harmonic transition-state theory on RPBE//rev-vdW-DF2 run on decomposition of surface-bound NH3 to surface-bound NH2 and H on Mo(110) with 12.5 coadsorbed CO per nm², cell cross-section 1.12 nm^2 (remark: the reactant is unbound in this method, so this means little) finished: log10 of the forward rate coefficient in s⁻¹ at 200 °C = 1.0, log10 of the forward rate coefficient in s⁻¹ at 300 °C = 3.1, log10 of the forward rate coefficient in s⁻¹ at 400 °C = 4.6